DFT results

compound & case & functional & remark & In 1s binding energy shift in the initial-state approximation, relative to the In mean in the pristine film [eV] & ΔE$_{B}$(In 1s, initial state) with respect to the same site in the defect-free cell [eV] \\
\hline
amorphous-phase InGaZnO$_{4}$ & In atom (neighbours O at 2.07, 2.09, 2.19, 2.20 and 2.21 Å; nearest metal In at 3.23 Å; 2.36 Å from the defect) at an O vacancy (charge +2; the missing O was bonded to 1 In, 2 Ga and 1 Zn; nearest metals Ga at 2.3 Å, In at 2.4 Å, Ga at 2.5 Å, Ga at 2.8 Å and Zn at 2.9 Å) & r2SCAN meta-GGA & not checked against measurements; a learned potential made the glass; without the cell's charged background, about 0.2 eV higher per unit of positive charge; with the core hole its sign may differ & 0.50 & 0.75 \\